{"compound": "lanthanum lutetium oxide (100)/platinum (100) interface", "method": "r²SCAN+rVV10", "remark": "an idealized interface; this method failed its lab check", "inverse interface capacitance with both electronic and lattice screening [m²/F]": 0.4, "interface contribution to EOT (relaxed ions) [angstrom]": 0.1}
{"compound": "yttrium oxyfluoride (01-12)/tungsten mononitride (0001) interface", "method": "r²SCAN+rVV10", "remark": "an idealized interface; this method failed its lab check", "inverse interface capacitance with both electronic and lattice screening [m²/F]": -1.1, "interface contribution to EOT (relaxed ions) [angstrom]": -0.4}
{"compound": "monoclinic hafnium oxide (11-1)/zirconium nitride (100) interface", "method": "r²SCAN+rVV10", "remark": "an idealized interface; this method failed its lab check", "inverse interface capacitance with both electronic and lattice screening [m²/F]": 0.0, "interface contribution to EOT (relaxed ions) [angstrom]": 0.0}
{"compound": "cubic hafnium oxide (110) (distorted by relaxation)/ruthenium aluminide (110) interface", "method": "r²SCAN+rVV10", "remark": "it rests on a soft mode; an idealized interface; this method failed its lab check", "inverse interface capacitance with both electronic and lattice screening [m²/F]": 1.0, "interface contribution to EOT (relaxed ions) [angstrom]": 0.3}
{"compound": "cubic zirconia (110) (distorted by relaxation)/ruthenium dioxide (100) interface", "method": "r²SCAN+rVV10", "remark": "it rests on a soft mode; an idealized interface; this method failed its lab check", "inverse interface capacitance with both electronic and lattice screening [m²/F]": 2.0, "interface contribution to EOT (relaxed ions) [angstrom]": 0.7}
{"compound": "monoclinic zirconia (110)/silver (100) interface", "method": "r²SCAN+rVV10", "remark": "an idealized interface; this method failed its lab check", "inverse interface capacitance with both electronic and lattice screening [m²/F]": 1.7, "interface contribution to EOT (relaxed ions) [angstrom]": 0.6}
{"compound": "a-Ge3N4/germanium (001) interface, slab 1 of 3", "method": "r²SCAN+rVV10", "remark": "an idealized interface; not checked against measurements", "inverse interface capacitance with both electronic and lattice screening [m²/F]": 0.9, "interface contribution to EOT (relaxed ions) [angstrom]": 0.3}
{"compound": "Pnma LaYO3(100) on P-6m2 WN(10-10)", "method": "r²SCAN+rVV10", "remark": "an idealized interface; this method failed its lab check", "inverse interface capacitance with both electronic and lattice screening [m²/F]": 0.4, "interface contribution to EOT (relaxed ions) [angstrom]": 0.1}
{"compound": "yttrium orthoaluminate (100)/gold (110) interface", "method": "r²SCAN+rVV10", "remark": "an idealized interface; this method failed its lab check", "inverse interface capacitance with both electronic and lattice screening [m²/F]": 1.8, "interface contribution to EOT (relaxed ions) [angstrom]": 0.6}
{"compound": "tetragonal zirconia (001)/titanium aluminide (110) interface", "method": "r²SCAN+rVV10", "remark": "an idealized interface; this method failed its lab check", "inverse interface capacitance with both electronic and lattice screening [m²/F]": -0.5, "interface contribution to EOT (relaxed ions) [angstrom]": -0.2}
{"compound": "P63mc BeO(10-10) on Fm-3m Al(100)", "method": "r²SCAN+rVV10", "remark": "an idealized interface; this method failed its lab check", "inverse interface capacitance with both electronic and lattice screening [m²/F]": -2.1, "interface contribution to EOT (relaxed ions) [angstrom]": -0.7}
{"compound": "ScAl3N4 (010)/ML tungsten disulfide interface", "method": "r²SCAN+rVV10", "remark": "an idealized interface; this method failed its lab check", "inverse interface capacitance with both electronic and lattice screening [m²/F]": 5.0, "interface contribution to EOT (relaxed ions) [angstrom]": 1.7}